Calculated properties

* As vacancy in the interface region of Al<sub>2</sub>O<sub>3</sub> on As-terminated GaAs(001), GaAs side of interface 1 (upper As-terminated (001) face, against Al<sub>2</sub>O<sub>3</sub>), 0.7 Å deep, coordinated by 2 Al + 2 Ga: HSE06 hybrid DFT (remark: one site in one model; one charge is only metastable; the defect moves or rebonds away from this site; includes a wider rearrangement of the stack; this method missed its lab check; includes rebonding) vertical level above valence band of GaAs (charge 0 to +1) -0.32 eV, relaxation energy after the vertical transition (charge 0 to +1) 0.31 eV, mass-weighted displacement ΔQ between the charge states (+1/0) 14.0 amu^½ Å
* O vacancy near the HfO<sub>2</sub>/Ga-terminated GaAs(001) interface, 4.4 Å into the amorphous HfO2 from interface 2, the lower cation-terminated (001) face of GaAs against HfO2, at a site bonded to 3 Hf: HSE06 hybrid DFT (remark: one site in one model; one charge is only metastable; this method missed its lab check; includes rebonding) vertical level above valence band of GaAs (charge 0 to +1) 0.74 eV, relaxation energy after the vertical transition (charge 0 to +1) 1.01 eV, mass-weighted displacement ΔQ between the charge states (+1/0) 7.9 amu^½ Å